First-principles data

Fe13Ga3 (Amm2), under 10 GPa pressure / LDA / net spin moment: 1.66 Bohr magnetons per atom
V2InO6 (C2/m) / WC / net spin moment: 0.11 Bohr magnetons per atom
CrAl4 (I4/m), magnetic moments reversed on every other (110) plane / GGA-PBEsol (remark: doubtful: differences from other cells or methods may come from unequal k-meshes, smearings or other settings) / net spin moment: 0.09 Bohr magnetons per atom
BaRhSbO6 (P-31c) / r²SCAN / net spin moment: 0.22 Bohr magnetons per atom